formula  system  theory  remark  result
clean m-HfO2(-111)  B atom (bonded to 3 F, and to O of the surface) of intact adsorbed BF3, 0.76 nm⁻² coverage  HSE06 ΔSCF on r2SCAN+rVV10 geometries  its lab check passed, but had no case like this  B 1s core-level binding energy (CLBE, from the surface's pre-adsorption vacuum level, aligned to one measured peak) 199.17 eV
β-Si3N4(0001) with 6.0 OH and 6.0 NH per nm²  B atom (bonded to 3 Cl, and to O of the surface) of intact adsorbed BCl3, coverage 0.67 per nm²  r2SCAN ΔSCF on r2SCAN+rVV10 geometries  its lab check passed, but had no case like this; the surface is metastable, as it has a lower form; a bond of the surface opens  B 1s core-level binding energy (CLBE, from the surface's pre-adsorption vacuum level, aligned to one measured peak) 198.10 eV
adsorbate-free W(110)  B atom (in B2H5; bonded to 3 H and B, and to 3 W of the surface) of the adsorbed product of the step B2H6 → H* + B2H5* (B2H6 dissociates at its B-H bond), 0.88 nm⁻² coverage  RPBE ΔSCF on r2SCAN+rVV10 geometries  its lab check passed, but had no case like this; the product may have lower forms  B 1s binding energy (referenced to the Fermi level, calibrated to one measured line) 190.00 eV
amorphous Si2N2O with 1.7 NH2, 3.4 OH and 3.4 NH per nm²  B atom (bonded to 3 Cl, and to O of the surface) of intact adsorbed BCl3, coverage 0.85 per nm²  PBEsol ΔSCF on r2SCAN+rVV10 geometries  its lab check passed, but had no case like this; one small patch, and a learned potential made the glass; the surface is metastable, as it has a lower form; a bond of the surface opens  B 1s core-level binding energy (CLBE, from the surface's pre-adsorption vacuum level, aligned to one measured peak) 197.17 eV
HfO2/Si(001) interface  added B atom (bonded to 1 O at 1.36 Å and 2 Si at 2.08 Å; 0.9 Å into the Si from the interface) at a Si dangling bond (backed by two Si and one O) with B in place of the Si (charge 0; 0.9 Å into the Si from the interface) in a stack  r2SCAN ΔSCF on HSE06 geometries  atoms' shifts narrowly missed their lab check; one small model of the interface  B 1s BE (vs. Si VBM, calibrated to one measured peak) 189.84 eV
α-cristobalite SiO2(101) slab terminated by 2.4 Me3SiO and 2.4 OH groups per nm² of surface  B atom (in BH3; bonded to 3 H, and to C and Si of the surface) of reacted BH3 (turned into CH6B (with CH3 from the slab, on Si)), 0.61 nm⁻² coverage  PBEsol ΔSCF on r2SCAN+rVV10 geometries  its lab check passed, but had no case like this; one of several forms of this termination; other products may be lower  B 1s core-level binding energy (CLBE, from the surface's pre-adsorption vacuum level, aligned to one measured peak) 194.25 eV